Calculated properties

r2SCAN+rVV10 run on KY3S5 (Cmcm, no. 63) finished: heat of formation = -2.3 eV per atom
DD-r2SCANH with spin-orbit coupling run on Na4CuSc2In3ZrS12 (P2/m, no. 10) finished: calculated band gap = 1.8 eV
r2SCAN+U run on CaMnGeO4 (P2_1/c, no. 14) finished: site magnetic moment (max.) = 4.27 μ_B, magnetic polarization J = 0.00 T, E(lowest non-FM order) − E(FM) = -6 meV per magnetic atom
r2SCAN+U run on orthorhombic perovskite BaCeO3 (Pnma, no. 62) finished: bulk elastic modulus = 120 GPa
r²SCAN run on Hf5Re3Hg3 (P4/nmm, no. 129) finished: average volume per atom = 19 A^3/atom
r²SCAN run on ZrPd16Au8Zn11Al12 (P-3m1) finished: ρ = 10.27 g/cm³, energy relative to competing phases = 52 meV per atom, cohesive energy per atom = 3.90 eV per atom, Fermi-level density of states = 0.31 per eV per atom
r2SCAN+rVV10 run on Ca3AsN (Pnma), (112) surface finished: surface formation energy = 1.1 J/m²
r²SCAN run on Sc2Mo3O12 (R-3c, no. 167) finished: ρ = 2.91 g/cm³, energy relative to competing phases = -67 meV per atom, cohesive energy per atom = 6.14 eV per atom
r2SCAN+rVV10 run on SbSCl (R3m) finished: ρ = 3.93 g/cm³, energy relative to competing phases = 100 meV per atom, cohesive energy per atom = 2.98 eV per atom
r2SCANh run on Sc2HfPb2N2 (P-3m1, no. 164) finished: magnetization M = 0.0 Bohr magnetons per atom
r2SCAN+DMFT at 600 K with a fixed double counting run on MnScN (P4/nmm, no. 129), double counting: fixed, kelvin: 600 finished: percentage of magnetic-ion-derived states at the poorer edge of the DMFT gap E_g, reported as 0 if E_g is zero or set by a wide band = 0.00 %
r²SCAN run on Cu3Mg5CoO9 (P-1, no. 2), (100)-oriented surface finished: electron work function = 5.7 eV
r²SCAN run on V3ReC3 (I-43m, no. 217) finished: bulk elastic modulus = 284 GPa
r²SCAN run on Mn2Al (I4/mmm) finished: average volume per atom = 14 A^3/atom
HSEsol run on AgBiCu15Ga8Al7Te32 (P1) finished: calculated band gap = 1.2 eV
r2SCAN+rVV10 run on MgHf2N2Se2 (R-3m, no. 166) finished: ρ = 8.34 g/cm³, energy relative to competing phases = 29 meV per atom, cohesive energy per atom = 6.10 eV per atom